At the r²SCAN+rVV10 with HSE06 band edges level, Fd-3m Ge(100) on P-4m2 InGaSb2(001) [zincblende (100)] (remark: this method missed its lab check) shows a valence offset (film less substrate) of 0.04 eV and a conduction offset (film less substrate) of 0.62 eV. At the r²SCAN+rVV10 with dielectric-dependent hybrid r²SCAN band edges level, the cubic ZnTe (100)/cubic InAs (100) heterojunction, coincidence cell 3 shows a valence offset (film less substrate) of 0.02 eV. At the r²SCAN+rVV10 with HSE06 band edges level, the tetragonal CdZnTe2 (001) [zincblende (100)]/rhombohedral GeTe (11-20) heterojunction (remark: this method missed its lab check) shows a valence offset (film less substrate) of -0.20 eV. At the r²SCAN+rVV10 with HSE06 band edges level, the rhombohedral Ge4As2Te7 (0001)/rhombohedral InSe (0001) heterojunction shows a valence offset (film less substrate) of 1.23 eV and a conduction offset (film less substrate) of 0.23 eV. At the r²SCAN+rVV10 with HSE06 band edges level, Fm-3m Ar(111) on P6322 SrTa4O11(11-20) shows a valence offset (film less substrate) of -3.56 eV and a conduction offset (film less substrate) of 1.95 eV. At the r²SCAN+rVV10 with HSE06 band edges level, the trigonal Te (10-10)/tetragonal Pb2ZrTiO6 (110) [perovskite (100)] heterojunction shows a valence offset (film less substrate) of 1.28 eV and a conduction offset (film less substrate) of -1.47 eV. At the r²SCAN+rVV10 with HSE06 band edges level, the orthorhombic FeSe2 (001)/GaSe (0001) (P6_3/mmc) heterojunction shows a valence offset (film less substrate) of -0.08 eV and a conduction offset (film less substrate) of -0.32 eV. According to r²SCAN+rVV10 with HSE06 band edges, the hexagonal CaAgAs (10-10)/hexagonal CdS (0001)A heterojunction has a valence offset (film less substrate) of 2.14 eV and a conduction offset (film less substrate) of 0.01 eV. At the HSE06 level, I-42d CdGeAs2(101) on I-42d AgAlSe2(101), fit 2 (remark: this method missed its lab check) shows a valence offset (film less substrate) of 0.68 eV. According to r²SCAN+rVV10 with HSE06 band edges, F-43m InP(100) on I-42d ZnSnAs2(100), fit 2 (remark: not checked against measurements) has a valence offset (film less substrate) of -0.53 eV and a conduction offset (film less substrate) of 0.20 eV. According to r²SCAN+rVV10 with HSE06 band edges, the tetragonal BaZrN2 (001)/cubic BP (100) heterojunction has a valence offset (film less substrate) of 0.01 eV and a conduction offset (film less substrate) of 0.04 eV. According to r²SCAN+rVV10 with HSE06 band edges, the orthorhombic DyCl3 (001)/monoclinic BiSe2 (10-1) heterojunction (remark: 4f levels left out) has a valence offset (film less substrate) of -2.64 eV and a conduction offset (film less substrate) of 1.44 eV.